First-principles data

Task: estimate the r2SCAN+U result for BiCrGeO6 in P42nm.
Answer: bismuth 6s occupation number per atom 1.0, occupied Bi 6s band centre relative to the VBM -9.93 eV, bismuth 6p occupation number per atom 1.1, occupied Bi 6p band centre relative to the VBM -5.21 eV, chromium 3d occupation number per atom 4.0 and occupied Cr 3d band centre relative to the VBM -2.31 eV

Task: estimate the r2SCAN+rVV10 result for Rb3Ca2Cl7 in I4/mmm.
Answer: rubidium 4p occupation number per atom 6.0, occupied Rb 4p band centre relative to the VBM -8.66 eV, chlorine 3p occupation number per atom 5.8 and occupied Cl 3p band centre relative to the VBM -0.99 eV

Q: What does r2SCAN give for Bi3AuO6 in Cmc21?
A: The bismuth 6s occupation number per atom is 1.8, the occupied Bi 6s band centre relative to the VBM is -8.70 eV, the bismuth 6p occupation number per atom is 1.4, the occupied Bi 6p band centre relative to the VBM is -3.77 eV, the gold 5d occupation number per atom is 8.8 and the occupied Au 5d band centre relative to the VBM is -4.27 eV.

Task: estimate the r2SCAN+rVV10 result for Cs2SeBr4 in I4/mmm.
Answer: cesium 5p occupation number per atom 6.0, occupied Cs 5p band centre relative to the VBM -7.26 eV, selenium 4p occupation number per atom 3.8, occupied Se 4p band centre relative to the VBM -2.70 eV, bromine 4p occupation number per atom 5.5 and occupied Br 4p band centre relative to the VBM -1.89 eV